Calculated properties

## AbA-CaC-AbA polytype of 3-layer WSe2, site letters run upward through the stack, cations lowercase and anions uppercase
optB86b-vdW results
remark: not checked against measurements
valence band maximum relative to the vacuum above: -5.131 eV
conduction band minimum relative to the vacuum above: -3.929 eV

## 4-layer MoS2 with AbA CaC AcA CbC stacking, site letters run upward through the stack, cations lowercase and anions uppercase
rev-vdW-DF2 with spin-orbit coupling results
remark: not checked against measurements
valence band maximum relative to the vacuum above (at Γ): -5.604 eV
share of the valence band maximum on layer 1 from the bottom: 12 %
share of the valence band maximum on layer 2 from the bottom: 38 %
share of the valence band maximum on layer 3 from the bottom: 38 %
share of the valence band maximum on layer 4 from the bottom: 12 %
conduction band minimum relative to the vacuum above (at 0.53 of the way from Γ to K): -4.626 eV

## 5-layer stack of WS2 in AbA BaB CbC BcB CbC stacking, site letters run upward through the stack, cations lowercase and anions uppercase
HSE06 on r2SCAN+rVV10 geometries results
remark: not checked against measurements
valence band maximum relative to the vacuum above (at Γ): -5.512 eV
share of the valence band maximum on layer 1 from the bottom: 9 %
share of the valence band maximum on layer 2 from the bottom: 35 %
share of the valence band maximum on layer 3 from the bottom: 35 %
share of the valence band maximum on layer 4 from the bottom: 18 %
share of the valence band maximum on layer 5 from the bottom: 3 %

## 3-layer stack of InSe in AbbA BaaB AbbA stacking, site letters run upward through the stack, cations lowercase and anions uppercase
LDA results
remark: not checked against measurements
valence band maximum relative to the vacuum above: -5.672 eV
conduction band minimum relative to the vacuum above: -4.815 eV

## 3-layer stack of BN in Ab Bc Ca stacking, site letters run upward through the stack, cations lowercase and anions uppercase
rev-vdW-DF2 results
remark: not checked against measurements
valence band maximum relative to the vacuum above: -5.764 eV
conduction band minimum relative to the vacuum above: -1.555 eV